formula & system & theory & remark & electric quadrupole coupling constant C_Q of the O-17 nucleus [MHz] \\
\hline
amorphous InGaZnO4 & O atom (bonded to 3 In; 2.90 Å from the defect) at interstitial H (charge +1; as a hydroxyl; nearest metals In at 2.4 Å, In at 2.6 Å, Ga at 2.9 Å, In at 3.0 Å and Ga at 3.1 Å) & LAK on r²SCAN geometries & such values missed their lab check; a learned potential made the glass & 4.62 \\
amorphous indium gallium oxide with an atomic In:Ga ratio of 3:1 & O atom (bonded to 2 In and 1 Ga; 3.48 Å from the defect) at an O vacancy (charge 0; the missing O was bonded to 4 In; nearest metals In at 1.9 Å, In at 2.1 Å, In at 2.3 Å, In at 3.0 Å and Ga at 3.2 Å) & LAK on r²SCAN geometries & such values missed their lab check; a learned potential made the glass; it may ionize in a larger cell & -3.86 \\